Simulation summary

orthorhombic Co2NiPt (Cmcm) | r2SCAN | crystallographic density D_x 12.86 g/cm³ | energy relative to competing phases -9 meV/atom | cohesive energy of the solid 5.06 eV atom⁻¹ | total density of states (TDOS) at E_F 0.61 per eV per atom
hexagonal Ti2NbHgB4 (P-6m2) | PBEsol | crystallographic density D_x 8.02 g/cm³ | energy relative to competing phases 59 meV/atom | total density of states (TDOS) at E_F 0.35 per eV per atom
hexagonal Sc4Mo5C9 (P63/mmc) | r2SCAN | crystallographic density D_x 6.44 g/cm³ | energy relative to competing phases 10 meV/atom | cohesive energy of the solid 6.68 eV atom⁻¹ | total density of states (TDOS) at E_F 0.47 per eV per atom
tetragonal W29Si40Bi8As2 (P4/mmm) | r2SCAN | crystallographic density D_x 10.98 g/cm³ | energy relative to competing phases 23 meV/atom | cohesive energy of the solid 5.81 eV atom⁻¹ | total density of states (TDOS) at E_F 0.22 per eV per atom